Calculated properties

Q: What does RPBE on r2SCAN geometries give for B-for-Ta substitution in amorphous Ta50C25N25 (mean over sites) (remark: not checked against measurements; a learned potential made the glass; some hops differ from the host atom's; only 1 site gave a value; sites were chosen for an easy hop of the host's atom)?
A: The impurity–vacancy binding energy with a neighboring V_Ta (positive values mean attraction) is -0.45 eV and the relative activation energy for vacancy hopping vs Ta (barrier difference less binding) is 0.59 eV.

Q: What does r²SCAN give for Na-for-Ta substitution in amorphous Ta50N32O18 (mean over sites) (remark: not checked against measurements; a learned potential made the glass; only 2 sites gave a value; sites were chosen for an easy hop of the host's atom)?
A: The impurity–vacancy binding energy with a neighboring V_Ta (positive values mean attraction) is 0.00 eV and the relative activation energy for vacancy hopping vs Ta (barrier difference less binding) is -1.60 eV.

Q: What does RPBE on r2SCAN geometries give for Re-for-Ta substitution in amorphous Ta39Al14N47 (mean over sites) (remark: not checked against measurements; a learned potential made the glass; some hops don't start from their lowest state; sites were chosen for an easy hop of the host's atom)?
A: The impurity–vacancy binding energy with a neighboring V_Ta (positive values mean attraction) is -0.28 eV, the E_m into a neighbouring V_Ta is 1.15 eV and the relative activation energy for vacancy hopping vs Ta (barrier difference less binding) is 0.00 eV.

Task: estimate the RPBE on r2SCAN geometries result for Ag-for-Ta substitution in amorphous Ta50N32O18 (mean over sites) (remark: not checked against measurements; a learned potential made the glass; some hops differ from the host atom's; only 2 sites gave a value; sites were chosen for an easy hop of the host's atom).
Answer: impurity–vacancy binding energy with a neighboring V_Ta (positive values mean attraction) -0.06 eV

Task: estimate the RPBE on r2SCAN geometries result for B-for-Ta substitution in amorphous Ta4N5 (mean over sites) (remark: not checked against measurements; a learned potential made the glass; some hops differ from the host atom's; only 1 site gave a value; sites were chosen for an easy hop of the host's atom).
Answer: impurity–vacancy binding energy with a neighboring V_Ta (positive values mean attraction) 0.16 eV and relative activation energy for vacancy hopping vs Ta (barrier difference less binding) -0.28 eV